Rh thermal ALD on Rh(111) with CpRh(cod) as precursor and N<sub>2</sub>O as co-reactant, doses: 10 Pa for 2 s then 100 Pa for 10 s, with 5 s purges, cod: 1,5-cyclooctadiene
functional: a mean-field microkinetic model on rev-vdW-DF2 (worse than guessing on published processes)
remark: this model missed its lab check; the model has no sink for the precursor's carbon, so any that stays limits growth; no growth of Rh, with solid C favoured; that may be false, as this functional puts deposition too far uphill; not yet steady
net GPC (Rh, 200 °C): 0.12 atoms/nm²